DFT results

1. reaction MoO(acac)2(OH)* → MoO2(acac)2* + H* on Mo(110), acac: acetylacetonate: harmonic transition-state theory on RPBE//rev-vdW-DF2 (remark: the program warned about an electronic state) decadic logarithm of the forward rate coefficient in s⁻¹ at 200 °C 2.2, decadic logarithm of the forward rate coefficient in s⁻¹ at 300 °C 4.1, decadic logarithm of the forward rate coefficient in s⁻¹ at 400 °C 5.5
2. elementary step SiH2OH* + * → SiHOH* + H* on Ru(0001): harmonic transition-state theory on RPBE//rev-vdW-DF2 (remark: a bond is so stretched that an adsorbate may be little more than its pieces) decadic logarithm of the forward rate coefficient in s⁻¹ at 200 °C 13.0, decadic logarithm of the forward rate coefficient in s⁻¹ at 300 °C 13.0, decadic logarithm of the forward rate coefficient in s⁻¹ at 400 °C 13.0, log₁₀(k_−1/s⁻¹), reverse step, per site with θ = 1 for each reacting adsorbate, T = 300 °C 10.3
3. reaction Al(EtCp)Cl* → AlCl* + (EtCp)* on Al/Ni-terminated NiAl(110): harmonic transition-state theory on optB88-vdW//rev-vdW-DF2 (remark: the same calculation in rev-vdW-DF2 missed its lab check on barriers; the saddle has no imaginary mode on a rigid slab) decadic logarithm of the forward rate coefficient in s⁻¹ at 200 °C 6.8, decadic logarithm of the forward rate coefficient in s⁻¹ at 300 °C 7.7, decadic logarithm of the forward rate coefficient in s⁻¹ at 400 °C 8.4, log₁₀(k_−1/s⁻¹), reverse step, per site with θ = 1 for each reacting adsorbate, T = 300 °C 11.9
4. reaction Rh(acac)(CO)2* + O* → Rh(CO)2* + CH3C(O)2CHC(CH3)O* on Rh(111), acac: acetylacetonate: harmonic transition-state theory on r2SCAN+rVV10//rev-vdW-DF2 (remark: the same calculation in rev-vdW-DF2 missed its lab check on barriers; the saddle is only one stage's, and another may be higher; DFT didn't follow the whole path; the slab's lower magnetic state isn't used) log10 of the site-normalized forward rate constant in s⁻¹ at unit coverages, 200 °C -5.5, log10 of the site-normalized forward rate constant in s⁻¹ at unit coverages, 300 °C -2.2, log10 of the site-normalized forward rate constant in s⁻¹ at unit coverages, 400 °C 0.1, log₁₀(k_−1/s⁻¹), reverse step, per site with θ = 1 for each reacting adsorbate, T = 300 °C 7.9
5. the reaction PF2* → PF* + F* on Ni/Si-terminated NiSi(010) (axes b < a < c): harmonic transition-state theory on optB88-vdW//rev-vdW-DF2 (remark: the same calculation in rev-vdW-DF2 missed its lab check on barriers) decadic logarithm of the forward rate coefficient in s⁻¹ at 200 °C 10.6, decadic logarithm of the forward rate coefficient in s⁻¹ at 300 °C 11.0, decadic logarithm of the forward rate coefficient in s⁻¹ at 400 °C 11.2, log₁₀(k_−1/s⁻¹), reverse step, per site with θ = 1 for each reacting adsorbate, T = 300 °C -0.5
6. reaction Ir(EtCp)* → Ir(cyclo[C(CHCH3)CHCHCHCH])* + H* on Ir(211): harmonic transition-state theory on optB88-vdW//rev-vdW-DF2 (remark: the same calculation in rev-vdW-DF2 missed its lab check on barriers) decadic logarithm of the forward rate coefficient in s⁻¹ at 200 °C 7.0, decadic logarithm of the forward rate coefficient in s⁻¹ at 300 °C 8.1, decadic logarithm of the forward rate coefficient in s⁻¹ at 400 °C 8.8, log₁₀(k_−1/s⁻¹), reverse step, per site with θ = 1 for each reacting adsorbate, T = 300 °C 0.7
7. surface reaction Al(CH3)3* + TiCl4* → Al(CH3)3Cl* + TiCl3* on the Al-terminated γ-TiAl(110) surface: harmonic transition-state theory on RPBE//rev-vdW-DF2 (remark: only an estimate, as no saddle converged; further bonds break past the saddle) log10 of the site-normalized forward rate constant in s⁻¹ at unit coverages, 200 °C -6.9, log10 of the site-normalized forward rate constant in s⁻¹ at unit coverages, 300 °C -3.7, log10 of the site-normalized forward rate constant in s⁻¹ at unit coverages, 400 °C -1.4
8. reaction SiBr* → Br* + Si* on Mo/Si-terminated tetragonal MoSi2(110): harmonic transition-state theory on rev-vdW-DF2 (remark: this method missed its lab check on barriers) decadic logarithm of the forward rate coefficient in s⁻¹ at 200 °C 12.0, decadic logarithm of the forward rate coefficient in s⁻¹ at 300 °C 12.1, decadic logarithm of the forward rate coefficient in s⁻¹ at 400 °C 12.1, log₁₀(k_−1/s⁻¹), reverse step, per site with θ = 1 for each reacting adsorbate, T = 300 °C 8.3
9. Al(CH3CH(CH2)CH3)Br(ad) dissociation to AlBr(ad) + CH3CH(CH2)CH3(ad) over Al3Ti(110) with Al termination: harmonic transition-state theory on optB88-vdW//rev-vdW-DF2 (remark: the same calculation in rev-vdW-DF2 missed its lab check on barriers) decadic logarithm of the forward rate coefficient in s⁻¹ at 200 °C 7.7, decadic logarithm of the forward rate coefficient in s⁻¹ at 300 °C 8.5, decadic logarithm of the forward rate coefficient in s⁻¹ at 400 °C 9.0, log₁₀(k_−1/s⁻¹), reverse step, per site with θ = 1 for each reacting adsorbate, T = 300 °C 12.5
10. ring-opening reaction of cyclo[C(CH2CH3)(O)CHCHCHCH]* to adsorbed CH3CH2C(O)CHCHCHCH over Ni(111): harmonic transition-state theory on optB88-vdW//rev-vdW-DF2 (remark: the same calculation in rev-vdW-DF2 missed its lab check on barriers) decadic logarithm of the forward rate coefficient in s⁻¹ at 200 °C 7.3, decadic logarithm of the forward rate coefficient in s⁻¹ at 300 °C 8.3, decadic logarithm of the forward rate coefficient in s⁻¹ at 400 °C 9.1, log10(k_rev/s⁻¹) at 300 °C 4.9
11. surface reaction Co(CO)3(NO)_ads → Co(CO)2(NO)_ads + CO_ads at the Al/Co-terminated (110) surface of CoAl: harmonic transition-state theory on rev-vdW-DF2 (remark: this method missed its lab check on barriers) decadic logarithm of the forward rate coefficient in s⁻¹ at 200 °C 10.3, decadic logarithm of the forward rate coefficient in s⁻¹ at 300 °C 10.6, decadic logarithm of the forward rate coefficient in s⁻¹ at 400 °C 10.8, log₁₀(k_−1/s⁻¹), reverse step, per site with θ = 1 for each reacting adsorbate, T = 300 °C -2.3, log10 of the reactive sticking probability at 300 °C 0.0
12. the reaction Al(CH3CH(CH2)CH3)Br2* → Al(CH3CH(CH2)CH3)Br* + Br* on Al-terminated Al3Ta(110): harmonic transition-state theory on rev-vdW-DF2 (remark: this method missed its lab check on barriers) decadic logarithm of the forward rate coefficient in s⁻¹ at 200 °C 8.9, decadic logarithm of the forward rate coefficient in s⁻¹ at 300 °C 9.5, decadic logarithm of the forward rate coefficient in s⁻¹ at 400 °C 10.0, log₁₀(k_−1/s⁻¹), reverse step, per site with θ = 1 for each reacting adsorbate, T = 300 °C 11.9, log10 of the reactive sticking probability at 300 °C 0.0